{"formula": "Zr4GaSi", "sg": "P4/mcc", "xc": "r²SCAN", "ΔH_f [eV/atom]": -0.69}
{"formula": "Mn4VPtC2", "sg": "Immm", "xc": "MACE-MPA-0 (machine-learned potential)", "remark": "doubtful: it relaxed to a cell whose proportions differ from the given one's by over 8%", "ΔH_f [eV/atom]": -0.22}
{"formula": "Ta3Nb5", "sg": "Im-3m", "xc": "LDA", "remark": "doubtful: it includes the strain energy of another functional's geometry", "ΔH_f [eV/atom]": 0.03}
{"formula": "ordered Hf0.25Zr0.5Ti0.25S2", "sg": "C222", "xc": "rMS-RPBEl", "ΔH_f [eV/atom]": -1.31}
{"formula": "Ga3AlBAs5", "sg": "Cm", "xc": "r²SCAN", "ΔH_f [eV/atom]": -0.33}
{"formula": "LaRu", "sg": "P63/mmc", "xc": "rev-vdW-DF2", "remark": "doubtful: it includes the strain energy of another functional's geometry", "ΔH_f [eV/atom]": -0.11}
{"formula": "strontium trisulfide", "sg": "Aea2", "xc": "MS1", "ΔH_f [eV/atom]": -1.14}
{"formula": "SnGeTe2S2", "sg": "C2", "xc": "MS1", "ΔH_f [eV/atom]": -0.19}
{"formula": "Zr4PdAu", "sg": "P4/mmm", "xc": "GGA-PBEsol", "ΔH_f [eV/atom]": -0.47}
{"formula": "Tl2MnSnCl6", "sg": "R-3", "xc": "SevenNet-0 (machine-learned potential)", "remark": "not the ground state", "ΔH_f [eV/atom]": -1.14}
{"formula": "Ba2SrO3", "sg": "Immm", "xc": "PBEsol+D3", "remark": "doubtful: it includes the strain energy of another functional's geometry", "ΔH_f [eV/atom]": -2.67}
{"formula": "In3NP2", "sg": "Imm2", "xc": "r²SCAN+D3(BJ)-ATM", "ΔH_f [eV/atom]": -0.20}
{"formula": "La3YSc4Pt8", "sg": "I4/mmm", "xc": "r²SCAN", "ΔH_f [eV/atom]": -1.22}
{"formula": "LaAl3O6", "sg": "C2/c", "xc": "LDA", "remark": "doubtful: it includes the strain energy of another functional's geometry", "ΔH_f [eV/atom]": -3.45}
{"formula": "ordered K0.75Na0.25NbO3", "sg": "Im-3m", "xc": "GGA-PBEsol", "ΔH_f [eV/atom]": -2.63}
{"formula": "zirconium disulfide", "sg": "Fd-3m", "xc": "LDA", "remark": "doubtful: it includes the strain energy of another functional's geometry", "ΔH_f [eV/atom]": -1.66, "experiment": "ZrS2 (hexagonal, P-3m1): formation enthalpy = -577.4 kJ/mol (298 K)"}